First-principles data

According to r2SCAN+rVV10, NiNb₂Te₆ (C2/m) has an interband ε_2 at 0.5 eV of 7.7, an interband ε_2 at 0.75 eV of 9.1, an interband ε_2 at 1 eV of 17, an interband ε_2 at 1.25 eV of 18, an interband ε_2 at 1.5 eV of 13 and an interband ε_2 at 2 eV of 13.